DFT results

Compound; Case; Theory; Lowest Wiberg bond order from As to the ligand's amine N; Highest Wiberg bond order from As to the ligand's amine N; Wiberg bond order from As to oxo; Wiberg bond order from As to hydroxide
aqueous [AsO(C2H4NO2)2(OH)2]⁻; "trigonal bipyramidal, singlet, ligand bound by 2 amine N; ligand, in any protonation state: glycinate"; ωB97M-V/SMD//B3LYP-D4 with no outer waters; 0.44; 0.45; 1.12; 0.79